Computed values

Task: estimate the DFT-HSE06 result for an O vacancy with added N near the interface of amorphous SiO2 on amorphous InGaZnO4 (model 2) (3.2 Å into the amorphous InGaZnO4 from interface 1) (remark: one site in one model; shallow levels aren't counted).
Answer: stable charge with the Fermi level at the VBM of amorphous InGaZnO4 1 e and stable charge with the Fermi level at the CBM of amorphous InGaZnO4 -1 e

Task: estimate the HISS result for O-deficient site (V_O) with 2 H added, close to the a-Al2O3/a-InGaZnO4 interface (0.2 Å into the amorphous InGaZnO4 from interface 1) (remark: one site in one model; shallow levels aren't counted; the passivant doesn't stay bonded at the defect; its depth differs with its charge).
Answer: stable charge with the Fermi level at the VBM of amorphous InGaZnO4 4 e and stable charge with the Fermi level at the CBM of amorphous InGaZnO4 2 e